formula & symmetry & case & theory & remark & result \\
\hline
Mn2CoAl & F-43m & magnesium substitutional on aluminum, 1/8 substitution & r2SCAN meta-GGA & doubtful: the run may have ended in a false, metastable or unconverged electronic or spin state & net spin magnetic moment per cell 63 μB; maximum local spin moment 3.666 μB \\
ZrGe2O6 & C2/c & bismuth substitutional on zirconium, 1/4 substitution & r2SCAN meta-GGA & - & net spin magnetic moment per cell 1 μB; maximum local spin moment 0.183 μB \\
Mg4STe3 & Pmn21 & gold substitutional on magnesium (site 3 of 3), 1/16 substitution & TM & - & net spin magnetic moment per cell 1 μB; maximum local spin moment 0.199 μB \\
Ga6N2P3As & P3m1 & Si substituting for As, 1 in 4 & BEEF-vdW & doubtful: the moment doesn't fit the electron count, so bands are partly filled on this k-mesh & net spin magnetic moment per cell 0.556 μB; maximum local spin moment 0.077 μB \\
Sn2O3 & - & bismuth substitutional on tin (6-fold site) in a sheet, 1/12 substitution & rev-vdW-DF2 & - & net spin magnetic moment per cell 1 μB; maximum local spin moment 0.196 μB \\
ilmenite NiTiO3 & R-3 & V substituting for Ti, 1 in 8 & optB88-vdW & not the ground state & net spin magnetic moment per cell 15 μB; maximum local spin moment 1.506 μB \\
BaBiBO4 & P-1 & neutral vacancy on the boron sublattice, 28-atom host supercell & PBEsol+D3(BJ) & - & net spin magnetic moment per cell 1 μB; maximum local spin moment 0.495 μB \\
HgI2Cl & P1 & selenium substitutional on iodine (site 3 of 4), 1/16 substitution & rVV10 & - & net spin magnetic moment per cell 1 μB; maximum local spin moment 0.391 μB \\
RuAl2 & I4/mmm & zirconium substitutional on ruthenium, 1/9 substitution & DFT (PBEsol) & doubtful: the moment doesn't fit the electron count, so bands are partly filled on this k-mesh & net spin magnetic moment per cell 0.737 μB; maximum local spin moment 0.241 μB \\
GaAlO3 & Cm & nitrogen substitutional on oxygen (site 1 of 9), 1/27 substitution & r2SCAN-L & - & net spin magnetic moment per cell 1 μB; maximum local spin moment 0.580 μB \\
monoclinic Ag2CO3 & - & iridium substitutional on silver, dopant: Ir, 25% & r2SCAN+rVV10 & doubtful & net spin magnetic moment per cell 0.331 μB; maximum local spin moment 0.210 μB \\
cubic ZnTe & - & arsenic substitutional on zinc, 1/27 substitution & r2SCAN+rVV10 & doubtful: the moment doesn't fit the electron count, so bands are partly filled on this k-mesh & net spin magnetic moment per cell 0.758 μB; maximum local spin moment 0.249 μB \\
LiSrCrF6 & P312 & neutral hydrogen in an interstitial position, 27-atom host supercell & r2SCAN meta-GGA & - & net spin magnetic moment per cell 10 μB \\
MgIn2SnO6 & R3 & neutral vacancy on the tin sublattice, 40-atom host supercell & DFT (PBEsol) & - & net spin magnetic moment per cell 4.001 μB; maximum local spin moment 0.447 μB \\
thortveitite-type Sc2Ge2O7 & C2/m & indium substitutional on germanium, 1/6 substitution & DFT (PBEsol) & - & net spin magnetic moment per cell 1 μB; maximum local spin moment 0.204 μB \\
Na2LiRhH6 & Fm-3m & lead substitutional on lithium, 1/4 substitution & DFT (PBEsol) & doubtful & net spin magnetic moment per cell 0.418 μB; maximum local spin moment 0.078 μB \\
MgFePO5 & P1 & neutral hydrogen in an interstitial position, 32-atom host supercell & r2SCAN meta-GGA & doubtful & net spin magnetic moment per cell 0.250 μB; maximum local spin moment 3.848 μB \\
In5Al3P8 & Cm & neutral vacancy on the indium sublattice (site 3 of 5), 32-atom host supercell & GAM & doubtful: the moment doesn't fit the electron count, so bands are partly filled on this k-mesh & net spin magnetic moment per cell 1.226 μB; maximum local spin moment 0.346 μB \\
h-WO3 & P6/mmm & manganese substitutional on tungsten, dopant: Mn, 16.7% & r2SCAN meta-GGA & doubtful & net spin magnetic moment per cell 1 μB \\
scheelite-type YVO4 & I41/a & scandium substitutional on vanadium, 1/4 substitution & r2SCAN meta-GGA & - & net spin magnetic moment per cell 2 μB; maximum local spin moment 0.632 μB \\
majindeite (Mg2Mo3O8) & - & manganese substitutional on molybdenum, 1/6 substitution & EV93 & doubtful: a label or description may not fit the structure that was computed & net spin magnetic moment per cell 1 μB; maximum local spin moment 1.880 μB \\
Y2Sc5InN8 & C2/m & neutral vacancy on the scandium sublattice (site 3 of 3), 32-atom host supercell & DFT (PBEsol) & doubtful & net spin magnetic moment per cell 1.021 μB \\
M-YTaO4 & C2/c & Li substituting for Ta, 1 in 8 & DFT (PBEsol) & - & net spin magnetic moment per cell 4 μB; maximum local spin moment 0.682 μB \\
Ga4Al4Te3Se5 & P3m1 & arsenic substitutional on tellurium (site 1 of 3), 1/9 substitution & rVV10 & doubtful & net spin magnetic moment per cell 0.332 μB; maximum local spin moment 0.040 μB \\
rock-salt MnN & - & bismuth substitutional on manganese, 1/16 substitution & SCAN+rVV10 & not the ground state; doubtful & net spin magnetic moment per cell 56.77 μB \\
ringwoodite (Mg2SiO4) & - & palladium substitutional on silicon, 1/8 substitution & AM05+U & - & net spin magnetic moment per cell 1.999 μB; maximum local spin moment 1.003 μB \\
Rb2TeO4 & I4/mmm & neutral fluorine in an interstitial position, 35-atom host supercell & DFT (PBEsol) & - & net spin magnetic moment per cell 1 μB; maximum local spin moment 0.129 μB \\
Ca2MnBr6 & - & neutral vacancy on the calcium sublattice in a sheet, 27-atom host supercell & DFT (PBEsol) & - & net spin magnetic moment per cell 13 μB; maximum local spin moment 4.403 μB \\
Cr2TiO4 & C2/c & niobium substitutional on titanium, 1/4 substitution & DFT (PBEsol) & doubtful: it relaxed to a cell whose proportions differ from the given one's by over 8% & net spin magnetic moment per cell 0.579 μB; maximum local spin moment 2.839 μB \\
L12 VPd3 & - & cadmium substitutional on vanadium, 1/8 substitution & DFT (PBEsol) & doubtful & net spin magnetic moment per cell 6.38 μB \\
In5GaP3Sb3 & P3m1 & tin substitutional on antimony (site 1 of 3), 1/9 substitution & BLYP+D3 & doubtful & net spin magnetic moment per cell 0.408 μB; maximum local spin moment 0.094 μB \\
Sc4InGa3N8 & P3m1 & neutral N vacancy (site 7 of 8), 48-atom cell & r2SCAN+rVV10 & doubtful: the moment doesn't fit the electron count, so bands are partly filled on this k-mesh & net spin magnetic moment per cell 0.875 μB; maximum local spin moment 0.061 μB \\